* TaWN (R3m, no. 160), 1/1 superlattice: PET-OMat-S (machine-learned potential) formation energy per atom -0.43 eV/atom
* Cr3Si-type Nb$_3$Pt: LDA (remark: doubtful: it includes the strain energy of another functional's geometry) formation energy per atom -0.40 eV/atom
* SbNbC$_2$ (P6$_3$mc, no. 186): vdW-DF2 (remark: doubtful: it includes the strain energy of another functional's geometry) formation energy per atom 0.58 eV/atom
* TlGaSeTe (R3m, no. 160): TPSS (remark: doubtful: it includes the strain energy of another functional's geometry) formation energy per atom -0.20 eV/atom
* Pb$_2$SSe (P3m1, no. 156): PBE formation energy per atom -0.50 eV/atom
* Pb2Si2CGe3 (Pmm2): MACE-MPA-0 (machine-learned potential) formation energy per atom 0.35 eV/atom
* NiPdGe$_2$ (P2$_1$/m, no. 11), 1/1 superlattice: r2SCAN (remark: doubtful: it includes the strain energy of another functional's geometry) formation energy per atom -0.33 eV/atom
* HgPbMg$_2$Se$_4$ (P3m1, no. 156), 2/2 superlattice: PBEsol formation energy per atom -0.70 eV/atom
* TaTiRu$_2$Rh$_2$Co$_2$ (Pmmm, no. 47), 1/1 superlattice: SevenNet-0 (machine-learned potential) formation energy per atom -0.35 eV/atom
* La$_2$CF (R-3m, no. 166): PET-MAD-S 1.6 (machine-learned potential) formation energy per atom -1.73 eV/atom
* Hf$_2$ZrSnH$_8$ (R-3m, no. 166), 1/1 superlattice: LDA (remark: doubtful: it includes the strain energy of another functional's geometry) formation energy per atom -0.47 eV/atom
* gallium antimonide (GaSb), two-dimensional (2D) nanosheet: LDA formation energy per atom 0.20 eV/atom
* Mg2SnGeO6 (Pm), 2 + 2 superlattice: LDA (remark: doubtful: it includes the strain energy of another functional's geometry) formation energy per atom -2.10 eV/atom
* InBNSb (R3m, no. 160): r2SCAN formation energy per atom 0.04 eV/atom
* In$_4$N$_2$SbAs (Pmm2, no. 25), 1/1 superlattice: r2SCAN+D4 (remark: doubtful: it includes the strain energy of another functional's geometry) formation energy per atom 0.06 eV/atom
* half-Heusler TiNiGe (F-43m, no. 216): LDA formation energy per atom -0.78 eV/atom
* Cd4Zn2Se3S3 (Pc), 2 + 2 superlattice: PBE+D3(BJ) (remark: doubtful: it includes the strain energy of another functional's geometry) formation energy per atom -0.63 eV/atom
* WSSe, two-dimensional (2D) nanosheet: LDA+SOC (remark: doubtful: it includes the strain energy of another functional's geometry) formation energy per atom -0.73 eV/atom
* ThPSe (P4/nmm): r2SCAN formation energy per atom -1.64 eV/atom
* NaLiMgGeO$_4$ (C2/m, no. 12), 2/2 superlattice: SevenNet-0 (machine-learned potential) formation energy per atom -2.05 eV/atom
* InGaSb2 (P3m1), 4 + 4 superlattice: PET-MAD-S 1.6 (machine-learned potential) formation energy per atom -0.20 eV/atom
* Y$_2$MnNiCo$_2$ (Pmma, no. 51), 1/1 superlattice: PBEsol formation energy per atom -0.18 eV/atom
* NbVO$_4$ (Cmmm, no. 65), 1/1 superlattice: LDA (remark: doubtful: it includes the strain energy of another functional's geometry) formation energy per atom -2.84 eV/atom
* MgZnCd$_2$Te$_4$ (Pmm2, no. 25), 1/1 superlattice: PET-OMat-S (machine-learned potential) formation energy per atom -0.56 eV/atom